Simulation summary

[HSE06] indium on the hafnium site near the interface of a-HfO2 on a-InGaZn4O7, distance to interface 2 = 6.0 Å, in a-HfO2, O coordination number 6 (remark: one site in one model; a metastable level; this method missed its lab check): transition level above valence band of amorphous InGaZn4O7 (0/-1) = 1.28 eV, transition level below conduction band of amorphous InGaZn4O7 (0/-1) = 1.20 eV, transition level above valence band of amorphous HfO2 (0/-1) = 1.12 eV, transition level below conduction band of amorphous HfO2 (0/-1) = 4.43 eV